hexagonal BaHfSe₂ (space group P6₃/mmc); r²SCAN+rVV10; density 7.81 g/cc; signed distance to the hull of all other phases (positive above) 340 meV atom⁻¹; energy of cohesion 5.13 eV per atom; density of states at the Fermi level 0.74 per eV per atom
monoclinic CdZnAlAsSe₂ (space group P2); r²SCAN; density 4.91 g/cc; signed distance to the hull of all other phases (positive above) 45 meV atom⁻¹; energy of cohesion 3.05 eV per atom